Simulation summary

rhombohedral BaTiO3 (R3m), Se on O's site by G₀W₀@r2SCAN + r2SCAN relaxation energies (remark: the host's gap is unsure; not converged with the cell's size; not checked against measurements) -> (+4/+2) level relative to the valence band maximum 1.16 eV, (+2/0) level relative to the valence band maximum 1.60 eV
interstitial W in amorphous Ta3N5, mean over cells' lowest sites by r2SCAN+rVV10 on r2SCAN geometries (remark: not checked against measurements; a learned potential made the glass; charge or spin leaves the guest in some cells; an electronic state is unsure) -> (+4/+2) level relative to the valence band maximum 1.26 eV
sphalerite zinc monoselenide, Pt interstitial by G₀W₀@r2SCAN + r2SCAN relaxation energies (remark: a lower state may be missing; spin-orbit coupling matters here, and is left out; less sure for a partly filled d or f shell; a charge may not be stable; the host's gap may be too narrow; not converged with the cell's size; not checked against measurements) -> (+2/+1) level relative to the valence band maximum 0.38 eV
ordered Mg0.5Zn0.5O (Pmc2_1), substitutional La on the Mg site, an ordered alloy by HSE06 + a hydrogenic model with r2SCAN's band mass (remark: less sure for a partly filled d or f shell; the host's gap may be too narrow; this method missed its lab check) -> (+1/0) level relative to the valence band maximum 3.78 eV, (+1/0) level's depth below the conduction band minimum 0.08 eV
beta-gallium sesquioxide (C2/m), substitutional Ca on the Ga site paired with a H interstitial, on the Ga site with 6 O neighbours at a mean 2.00 Å, net spin 1 μB at charge +1 and 0 μB at charge 0 by HSE06 hybrid DFT -> (+1/0) level relative to the valence band maximum 0.49 eV, (+1/0) level's depth below the conduction band minimum 3.72 eV
an extra Mo atom in amorphous Ta3N5, mean over cells' lowest sites by r2SCAN+rVV10 on r2SCAN geometries (remark: not checked against measurements; a learned potential made the glass; charge or spin leaves the guest in some cells; a charge between them is left out, as it didn't stay on the guest) -> (+2/0) level relative to the valence band maximum 1.42 eV
2H-MoSe2 (P63/mmc), K on Mo's site by DD-RSH-CAM (remark: not converged with the cell's size; a charge may not be stable) -> (+1/0) level relative to the valence band maximum 0.07 eV, (+1/0) level's depth below the conduction band minimum 1.31 eV
wurtzite zinc monoxide, substitutional Ga on the Zn site paired with a missing Zn atom, net spin 1 μB at charge 0 and 0 μB at charge -1 by DD-r2SCAN -> (0/-1) level relative to the valence band maximum 1.31 eV, (0/-1) level's depth below the conduction band minimum 2.04 eV
monoclinic hafnium(IV) oxide, substitutional Si on the Hf site paired with substitutional W on the Hf site, net spin 2 μB at charge -2 and 1 μB at charge -3, in a metastable form at charge -2 by r2SCAN meta-GGA (remark: the pair isn't bound at some charges; one charge would lose its carrier to a band; this method missed its lab check) -> (-2/-3) level relative to the valence band maximum 4.62 eV, (-2/-3) level's depth below the conduction band minimum -0.04 eV
V_S–Se_S vacancy–substitution complex, coplanar, in isolated monolayer 2H-WS2 by r2SCAN+rVV10 with spin–orbit coupling (remark: such values missed their lab check) -> (0/-1) level relative to the valence band maximum 1.56 eV, (0/-1) level's depth below the conduction band minimum 0.15 eV, vacuum-referenced (0/-1) charge transition level -4.16 eV
ordered Mg0.125Zn0.875Se (F-43m), substitutional As on the Zn site, an ordered alloy, on the 4b site with 4 Se neighbours at a mean 2.47 Å by HSE06 hybrid DFT (remark: the host's gap may be too narrow) -> (+1/0) level relative to the valence band maximum 1.78 eV, (+1/0) level's depth below the conduction band minimum 0.71 eV, (0/-1) level relative to the valence band maximum 2.19 eV, (0/-1) level's depth below the conduction band minimum 0.31 eV
wurtzite gallium mononitride, substitutional Ca on the Ga site paired with substitutional Mn on the Ga site, in its lowest form at each charge by r2SCAN meta-GGA (remark: not checked against measurements) -> (+1/0) level relative to the valence band maximum 0.82 eV, pressure coefficient of ε(+1/0) − E_V 2 meV/GPa, rate of change with pressure of E_C − E_T for the (+1/0) level 34 meV/GPa
Si2CN4 (Aea2), Ta on C's site by r2SCAN with HSE06 band edges (remark: spin-orbit coupling matters here, and is left out; less sure for a partly filled d or f shell; a charge may not be stable; the host's gap may be too narrow; this method missed its lab check) -> (+1/0) level relative to the valence band maximum 3.17 eV, (+1/0) level's depth below the conduction band minimum 2.61 eV, (0/-1) level relative to the valence band maximum 3.26 eV, (0/-1) level's depth below the conduction band minimum 2.52 eV
bixbyite yttrium sesquioxide, substitutional Fe on the Y site, on the Y site with 6 O neighbours at a mean 2.28 Å, net spin 5 μB at charge 0 and 4 μB at charge -1 by HISS (remark: this method missed its lab check) -> (0/-1) level relative to the valence band maximum 3.58 eV, (0/-1) level's depth below the conduction band minimum 2.84 eV
ordered AlSb0.5As0.5 (P-4m2), substitutional Si on the Sb site, an ordered alloy by HSE06 hybrid DFT (remark: spin-orbit coupling matters here, and is left out; may be too deep; not checked against measurements) -> (0/-1) level relative to the valence band maximum 0.23 eV, (0/-1) level's depth below the conduction band minimum 1.11 eV
zincblende boron nitride, substitutional Cu on the B site, net spin 1 μB at charge -1 and 0 μB at charge -2 by HISS (remark: this method missed its lab check) -> (-1/-2) level relative to the valence band maximum 4.21 eV, (-1/-2) level's depth below the conduction band minimum 2.44 eV
trigonal yttrium oxide fluoride, substitutional Se on the O site by G₀W₀@r2SCAN + r2SCAN relaxation energies (remark: a charge may not be stable; the carriers may be the host's own; the host's gap may be too narrow; the carriers probably lie mostly on the host's atoms; not converged with the cell's size; not checked against measurements) -> (-2/-3) level relative to the valence band maximum 7.19 eV
calcium difluoride (CaF2) (Fm-3m), F self-interstitial, net spin 1 μB at charge 0 and 0 μB at charge -1 by HISS (remark: this method missed its lab check) -> (0/-1) level relative to the valence band maximum 2.56 eV, (0/-1) level's depth below the conduction band minimum 8.04 eV
ordered Hf0.5Zr0.5O2 (P-1), substitutional P on the O site, an ordered alloy, on the 2i site with 1 Hf + 2 Zr + 1 O neighbours at a mean 2.20 Å by r2SCAN with HSE06 band edges (remark: an unsure finite-size correction; the host's gap may be too narrow; this method missed its lab check) -> (+7/+5) level relative to the valence band maximum 1.84 eV, (+7/+5) level's depth below the conduction band minimum 3.54 eV
rhombohedral perovskite lanthanum aluminium oxide, substitutional Co on the Al site, net spin 0 μB at charge 0 and 1 μB at charge -1, in a metastable form at charge -1 by HISS (remark: a lower electronic state was found; this method missed its lab check) -> (0/-1) level relative to the valence band maximum 3.46 eV, (0/-1) level's depth below the conduction band minimum 2.70 eV
ordered GeSe0.75S0.25 (P-1), substitutional Co on the Ge site, an ordered alloy, on the 2i site with 1 S + 2 Se neighbours at a mean 2.53 Å by r2SCAN+rVV10 with HSE06 band edges (remark: less sure for a partly filled d or f shell; this method missed its lab check) -> (0/-1) level relative to the valence band maximum 0.64 eV, (0/-1) level's depth below the conduction band minimum 0.82 eV
2H-aluminium nitride, substitutional C on the N site paired with a missing Al atom, net spin 0 μB at charge 0 and 1 μB at charge -1, in a metastable form at charge -1 by DD-r2SCAN (remark: it has rearranged away from the named sites; one charge is never the lowest (negative U); the same atoms are lower as another defect) -> (0/-1) level relative to the valence band maximum 4.49 eV, (0/-1) level's depth below the conduction band minimum 2.16 eV
adatom of Ni on the Se face of free-standing Janus 2H-MoSSe monolayer by HSE06 hybrid DFT (remark: such values missed their lab check) -> (+1/0) level relative to the valence band maximum 0.77 eV, (+1/0) level's depth below the conduction band minimum 1.34 eV, vacuum-referenced (+1/0) charge transition level -5.30 eV
interstitial Ru in amorphous TiSi2O6, mean over cells' lowest sites by HSE06 on r2SCAN geometries (remark: not checked against measurements; a learned potential made the glass; charge or spin leaves the guest in some cells) -> (+2/+1) level relative to the valence band maximum 2.92 eV
tetragonal tin(II) oxide, substitutional F on the O site by DD-RSH-CAM + a hydrogenic model with r2SCAN's band mass (remark: an unsure finite-size correction; the host's gap may be too wide; this method missed its lab check) -> (+1/0) level relative to the valence band maximum 0.55 eV
interstitial W in organosilicate glass (SiCOH), CH3/Si = 1/3, mean over cells' lowest sites by PBEsol on r2SCAN geometries (remark: not checked against measurements; the glass is a bond-switching model) -> (+2/+1) level relative to the valence band maximum 1.64 eV, (+1/0) level relative to the valence band maximum 2.35 eV
bromellite (beryllium monoxide), substitutional B on the Be site paired with a missing Be atom, in its lowest form at each charge by r2SCAN meta-GGA (remark: its two charges lie on unlike sites or axes; not checked against measurements) -> (+1/0) level relative to the valence band maximum 0.58 eV, pressure coefficient of ε(+1/0) − E_V 0 meV/GPa, rate of change with pressure of E_C − E_T for the (+1/0) level 50 meV/GPa
ordered ZnSe0.25S0.75 (P-43m), Ti interstitial, an ordered alloy by HSE06 hybrid DFT (remark: a lower state may be missing; less sure for a partly filled d or f shell; the host's gap may be too narrow; this method missed its lab check) -> (+2/+1) level relative to the valence band maximum 1.89 eV, (+2/+1) level's depth below the conduction band minimum 1.15 eV
C-type scandium sesquioxide, substitutional N on the O site paired with substitutional Zr on the Sc site, in its lowest form at each charge by HSE06 hybrid DFT (remark: its two charges lie on unlike sites or axes; not checked against measurements) -> (0/-2) level relative to the valence band maximum 5.48 eV, pressure coefficient of ε(0/-2) − E_V 20 meV/GPa, rate of change with pressure of E_C − E_T for the (0/-2) level -12 meV/GPa
β-Si3N4 (P63/m), O on N's site next to interstitial H, on the N site with 3 Si neighbours at a mean 1.73 Å, net spin 1 μB at charge -1 and 0 μB at charge -2, in a metastable form at charge -2 by HSE06 hybrid DFT (remark: one charge is never the lowest (negative U); the pair isn't bound at some charges) -> (-1/-2) level relative to the valence band maximum 5.34 eV, (-1/-2) level's depth below the conduction band minimum 0.43 eV
ordered In0.25Al0.75As (P-43m), substitutional Zn on the Al site, an ordered alloy by DD-RSH-CAM (remark: may be too deep; this method missed its lab check) -> (0/-1) level relative to the valence band maximum 0.36 eV, (0/-1) level's depth below the conduction band minimum 1.90 eV
hexagonal molybdenum(IV) telluride, substitutional Li on the Mo site by r2SCAN+rVV10 with HSE06 band edges (remark: not converged with the cell's size; a charge may not be stable) -> (+1/0) level relative to the valence band maximum 0.04 eV, (+1/0) level's depth below the conduction band minimum 1.15 eV